InGaZnO4 quenched into the amorphous state at 270 K ps⁻¹, O atom (neighbours Ga at 1.86 Å (which has 4 O), Ga at 1.90 Å (4 O), Zn at 2.10 Å (4 O)), quenched structure 8, no defects, broadening of 1 eV, energy axis shifted so the ZnO peak matches experiment
functional: r²SCAN with a full core hole
remark: such values missed their lab check; a learned potential made the glass
oxygen K-edge photoabsorption onset (defined by σ reaching 0.25 Mb): 532.50 eV
centroid energy of the O K-edge absorption spectrum between 528 and 548 eV: 538.42 eV
O K-edge NEXAFS peak position (1st of 2): 534.7 eV
absorption peak position E_peak at the O K edge (peak 2 of 2): 537.9 eV